Task: estimate the PBEsol result for VCo4Al3 (P4/mmm).
Answer: calculated band gap E_g 0.0 eV

Q: What does PET-OMAD-S (machine-learned potential) give for RbNa2Li3P2 (R-3m)?
A: The softest optical mode frequency at q = 0 (negative if unstable) is -83.70 cm-1.

Task: estimate the DD-RSH-CAM result for trigonal AlNiTlF6 (P312).
Answer: magnetic moment per atom 0.2 Bohr magnetons per atom

Q: What does v2-sregTM give for NiGe2 (Cmce)?
A: The near-Fermi-level density of states (DOS, window half-width ≈ 0.4 eV) is 0.372 states/eV per atom.

Q: What does AM05 give for trigonal Cu4LiS4 (P-3m1)?
A: The near-Fermi-level density of states (DOS, window half-width ≈ 0.2 eV) is 0.281 states/eV per atom.

Task: estimate the r2SCAN result for trigonal CuTlBrI (P3m1).
Answer: E_form -0.6 eV/atom

Q: What does SevenNet-0 (machine-learned potential) give for cubic GaYCl6 (Fm-3m) (remark: without LO-TO splitting)?
A: The highest phonon wavenumber at q = 0 (without LO–TO splitting) is 328 cm-1.

Task: estimate the WC result for tetragonal Pt5Y2P2 (P4/mmm) (with the lattice vectors of Y2Rh5P2).
Answer: near-Fermi-level density of states (DOS, window half-width ≈ 0.2 eV) 0.317 states/eV per atom